DFT results

formula & symmetry & expt. & method & calculated bandgap [eV] \\
\hline
CuRbBr$_{3}$Cl & C2, no. 5 & - & hybrid DFT (HSE06) & 1.4 \\
YPt2In & P63/mmc & - & DFT (r2SCAN) & 0.0 \\
potassium iron chloride K$_{3}$FeCl$_{5}$ & C2/c, no. 15 & - & r²SCAN+U+rVV10 & 2.0 \\
AgSiAsTe & I2$_{1}$2$_{1}$2$_{1}$, no. 24 & - & hybrid DFT (HSE06) & 1.2 \\
FeAgOBr$_{2}$ & C2/c, no. 15 & - & r²SCAN+U+rVV10 & 1.7 \\
ordered Ga$_{0.5}$Al$_{0.5}$SiO$_{3}$ & Fmm2, orthorhombic & - & DFT (r2SCAN) & 4.5 \\
PbCO$_{3}$ & P2$_{1}$3, no. 198 & PbCO3 (Pnma): band gap 4.4 eV & DFT (r2SCAN) & 4.8 \\
CuSe3Br & Pmna & CuSe3Br (phase not stated): optical gap 2.0 eV (single crystal, 298 K, approximate value, spectral reflectance) & HSEsol & 2.0 \\
KAuSe2 & P4/mbm & - & hybrid DFT (HSE06) & 1.6 \\
La2Ni3Ir & R-3m & - & DFT (r2SCAN) & 0.0 \\
CoCs$_{4}$O$_{2}$F$_{3}$ & P4/nmm, no. 129 & - & DFT (r2SCAN) & 1.5 \\
Zr3Ge2 & P4/mbm & - & DFT (PBE) & 0.0 \\